Simulation summary

TlHg₃Cd₃GeAs₃Se₁₂ (space group R3, no. 146) (temperature: 300) was studied in r2SCAN+rVV10, where its lattice contribution to the c-axis thermal conductivity at 300 K from Boltzmann transport theory at the r2SCAN level equals 0.22 W/m·K.
LaGeAsO₆ (space group P312, no. 149) (temperature: 300) was studied in r²SCAN, where its lattice contribution to the c-axis thermal conductivity at 300 K from Boltzmann transport theory at the r2SCAN level equals 7.69 W/m·K.
SnGeTe₂ (space group R3m, no. 160) (temperature: 300) was studied in r2SCAN+rVV10, where its lattice contribution to the c-axis thermal conductivity at 300 K from Boltzmann transport theory at the r2SCAN level equals 1.40 W/m·K.
Within r²SCAN, Cd₂In₃GaGe₂N₈ (space group P1, no. 1) (temperature: 300) is found to have a lattice contribution to the c-axis thermal conductivity at 300 K from Boltzmann transport theory at the r2SCAN level of 28.73 W/m·K.
Within r2SCAN+rVV10, NaSnP (space group P6₃mc, no. 186) (temperature: 300) is found to have a lattice contribution to the c-axis thermal conductivity at 300 K from Boltzmann transport theory at the r2SCAN level of 1.69 W/m·K.
MgAl₂SiN₄ (space group Pmn2₁, no. 31) (temperature: 300) was studied in r2SCAN+rVV10, where its lattice contribution to the c-axis thermal conductivity at 300 K from Boltzmann transport theory at the r2SCAN level equals 109.91 W/m·K.
Ba₂HgS₃ (space group Pnma, no. 62) (temperature: 300) was studied in r²SCAN, where its lattice contribution to the c-axis thermal conductivity at 300 K from Boltzmann transport theory at the r2SCAN level equals 0.88 W/m·K.
orthorhombic Pb₂MgWO₆ (temperature: 300) was studied in r²SCAN, where its lattice contribution to the c-axis thermal conductivity at 300 K from Boltzmann transport theory at the r2SCAN level equals 1.14 W/m·K.
Sb₂Te₃ (space group P6₃mc, no. 186) (temperature: 300) was studied in r2SCAN+rVV10, where its lattice contribution to the c-axis thermal conductivity at 300 K from Boltzmann transport theory at the r2SCAN level equals 0.50 W/m·K. As measured, Sb2Te3 (R-3m) has a thermal conductivity of 1 W/(m K) (along c, bulk, approximate).
Within r²SCAN, phenacite-type Ge₃N₄ (temperature: 300) is found to have a lattice contribution to the c-axis thermal conductivity at 300 K from Boltzmann transport theory at the r2SCAN level of 104.17 W/m·K and a r2SCAN lattice thermal conductivity to linear CTE ratio κL/α at 300 K of 36.95 MW/m.
Within r²SCAN, SrCaO₂ (space group R3̄m, no. 166) (temperature: 300, grain: 20) is found to have a lattice contribution to the c-axis thermal conductivity at 300 K from Boltzmann transport theory at the r2SCAN level of 8.34 W/m·K.
Within r2SCAN+rVV10, BeHfSe2 (space group P63mc) (temperature: 300) is found to have a lattice contribution to the c-axis thermal conductivity at 300 K from Boltzmann transport theory at the r2SCAN level of 15.49 W/m·K.